{"formula": "Al", "sg": "Fm-3m", "case": "+1.6% biaxial strain in the (111) plane", "xc": "PBEsol", "in-plane ρλ product [10⁻¹⁶ Ω m²]": 4.898, "product of resistivity and electron mean free path along the c direction [10⁻¹⁶ Ω m²]": 5.282, "E_strained − E_unstrained [meV/atom]": 3.257, "mean in-plane normal stress in the tension-positive convention [GPa]": 2.212}
{"formula": "ZrNbC", "sg": "R3m", "xc": "r2SCAN", "in-plane ρλ product [10⁻¹⁶ Ω m²]": 12.59, "product of resistivity and electron mean free path along the c direction [10⁻¹⁶ Ω m²]": 8.812}
{"formula": "AlB2-type YB2", "sg": "P6/mmm", "xc": "PBEsol", "in-plane ρλ product [10⁻¹⁶ Ω m²]": 10.12, "product of resistivity and electron mean free path along the c direction [10⁻¹⁶ Ω m²]": 14.04}
{"formula": "Pt2Si", "sg": "I4/mmm", "xc": "r2SCAN", "in-plane ρλ product [10⁻¹⁶ Ω m²]": 17.28, "product of resistivity and electron mean free path along the c direction [10⁻¹⁶ Ω m²]": 6.435}
{"formula": "Ag", "case": "-1.5% isotropic strain within the (001) plane", "xc": "PBE", "in-plane ρλ product [10⁻¹⁶ Ω m²]": 8.645, "product of resistivity and electron mean free path along the c direction [10⁻¹⁶ Ω m²]": 8.539, "E_strained − E_unstrained [meV/atom]": 1.828, "mean in-plane normal stress in the tension-positive convention [GPa]": -1.323}
{"formula": "NbCu2Ir", "sg": "P4/mmm", "case": "at the lattice parameters of NbRu2Ir", "xc": "PBEsol", "in-plane ρλ product [10⁻¹⁶ Ω m²]": 6.506, "product of resistivity and electron mean free path along the c direction [10⁻¹⁶ Ω m²]": 14.49}
{"formula": "TaAl", "sg": "P4/mmm", "xc": "PBE", "in-plane ρλ product [10⁻¹⁶ Ω m²]": 15.69, "product of resistivity and electron mean free path along the c direction [10⁻¹⁶ Ω m²]": 9.294}
{"formula": "NbVC", "sg": "P3m1", "xc": "r2SCAN", "in-plane ρλ product [10⁻¹⁶ Ω m²]": 26.05, "product of resistivity and electron mean free path along the c direction [10⁻¹⁶ Ω m²]": 21.95}
{"formula": "rock salt HfN", "sg": "Fm-3m", "case": "+3% [001] uniaxial strain, lateral dimensions fixed", "xc": "optB86b-vdW", "in-plane ρλ product [10⁻¹⁶ Ω m²]": 6.542, "product of resistivity and electron mean free path along the c direction [10⁻¹⁶ Ω m²]": 7.045, "E_strained − E_unstrained [meV/atom]": 17.62, "uniaxial stress (tension positive) [GPa]": 15.76}
{"formula": "NbMoRhAl", "sg": "P4mm", "xc": "r2SCAN", "in-plane ρλ product [10⁻¹⁶ Ω m²]": 8.797, "product of resistivity and electron mean free path along the c direction [10⁻¹⁶ Ω m²]": 14.90}
{"formula": "RbS2", "sg": "I4/mmm", "xc": "r2SCAN", "in-plane ρλ product [10⁻¹⁶ Ω m²]": 33.16, "product of resistivity and electron mean free path along the c direction [10⁻¹⁶ Ω m²]": 9.705}
{"formula": "WNbGeSi3", "sg": "P4mm", "xc": "PBEsol", "in-plane ρλ product [10⁻¹⁶ Ω m²]": 17.22, "product of resistivity and electron mean free path along the c direction [10⁻¹⁶ Ω m²]": 62.87, "VRH Poisson's ratio": 0.182, "longitudinal wave speed c_L in a polycrystal [km s⁻¹]": 6.981, "S-wave velocity of the polycrystalline material [km s⁻¹]": 4.353, "Debye temperature Θ_D from the average sound velocity [K]": 589.2}
{"formula": "W", "sg": "Im-3m", "case": "+1% biaxial strain in the (111) plane", "xc": "PBE", "in-plane ρλ product [10⁻¹⁶ Ω m²]": 8.376, "product of resistivity and electron mean free path along the c direction [10⁻¹⁶ Ω m²]": 8.195}
{"formula": "AlB2-type ScB2", "sg": "P6/mmm", "case": "at 1.5 gigapascals", "xc": "r2SCAN", "in-plane ρλ product [10⁻¹⁶ Ω m²]": 9.871, "product of resistivity and electron mean free path along the c direction [10⁻¹⁶ Ω m²]": 11.95}
{"formula": "Hf2CuAl", "sg": "P4/mmm", "case": "at the lattice parameters of Ti2CuAl", "xc": "r2SCAN", "in-plane ρλ product [10⁻¹⁶ Ω m²]": 9.747, "VRH Poisson's ratio": 0.315, "longitudinal wave speed c_L in a polycrystal [km s⁻¹]": 5.187, "S-wave velocity of the polycrystalline material [km s⁻¹]": 2.698, "Debye temperature Θ_D from the average sound velocity [K]": 364.5}
{"formula": "Mo2CAl", "sg": "P-6m2", "case": "at the lattice parameters of Mo2CSi", "xc": "r2SCAN", "in-plane ρλ product [10⁻¹⁶ Ω m²]": 8.961, "product of resistivity and electron mean free path along the c direction [10⁻¹⁶ Ω m²]": 21.71}
{"formula": "fluorite-type AuAl2", "case": "+1% isotropic strain within the (001) plane", "xc": "PBEsol", "in-plane ρλ product [10⁻¹⁶ Ω m²]": 9.894, "product of resistivity and electron mean free path along the c direction [10⁻¹⁶ Ω m²]": 10.59, "E_strained − E_unstrained [meV/atom]": 1.325, "mean in-plane normal stress in the tension-positive convention [GPa]": 1.214}
{"formula": "α-Ti", "sg": "P6_3/mmc", "case": "+3% isotropic strain within the (0001) plane", "xc": "PW91", "in-plane ρλ product [10⁻¹⁶ Ω m²]": 11.94, "product of resistivity and electron mean free path along the c direction [10⁻¹⁶ Ω m²]": 11.67, "E_strained − E_unstrained [meV/atom]": 16.04, "mean in-plane normal stress in the tension-positive convention [GPa]": 5.285}
{"formula": "hcp Sc", "case": "at 3 gigapascals", "xc": "PBEsol", "in-plane ρλ product [10⁻¹⁶ Ω m²]": 12.98, "product of resistivity and electron mean free path along the c direction [10⁻¹⁶ Ω m²]": 4.827}
{"formula": "TiTaGe2", "sg": "P4mm", "case": "at the lattice parameters of TiMoGe2", "xc": "PBEsol", "in-plane ρλ product [10⁻¹⁶ Ω m²]": 7.559, "product of resistivity and electron mean free path along the c direction [10⁻¹⁶ Ω m²]": 18.20}
{"formula": "fcc Ir", "sg": "Fm-3m", "case": "+3% biaxial strain in the (001) plane, other dimensions held", "xc": "WC", "in-plane ρλ product [10⁻¹⁶ Ω m²]": 3.717, "product of resistivity and electron mean free path along the c direction [10⁻¹⁶ Ω m²]": 3.981}
{"formula": "WTaN2", "sg": "P3m1", "case": "on the lattice of WMoN2", "xc": "PBEsol", "in-plane ρλ product [10⁻¹⁶ Ω m²]": 9.013, "product of resistivity and electron mean free path along the c direction [10⁻¹⁶ Ω m²]": 11.00}
{"formula": "RuMo", "sg": "R-3m", "case": "at the lattice parameters of RuNi", "xc": "PBE", "in-plane ρλ product [10⁻¹⁶ Ω m²]": 3.297, "product of resistivity and electron mean free path along the c direction [10⁻¹⁶ Ω m²]": 5.026}
{"formula": "MoSiC2", "sg": "P-4m2", "xc": "r2SCAN", "in-plane ρλ product [10⁻¹⁶ Ω m²]": 7.482, "product of resistivity and electron mean free path along the c direction [10⁻¹⁶ Ω m²]": 9.124}